When the (11-20) surface of SrMgZn2Si2 (P-3m1) (6.3 Å film) is calculated with PBEsol, the density of states within about 0.2 eV of the Fermi level is 0.553 states/eV per atom. When YScZn6 (P4/mmm, tetragonal) is calculated with r2SCAN, the lattice constant a is 4.528 Å and the lattice constant c is 6.503 Å. We ran vdW-DF2 on Fe substituting for Co in MnCoNi2 (P4/mmm) (12.5% Fe) and found that its density of states within about 0.4 eV of the Fermi level is 1.298 states/eV per atom, its spin polarisation near the Fermi level is 21.42 %, its net spin moment of the cell is 35.45 μB and its largest spin moment on one atom is 2.566 μB. We ran HSE06 on an AlBAs2(100) slab (P-4m2, tetragonal) (16.4 Å thick film) and found that its ionization energy is 5.08 eV.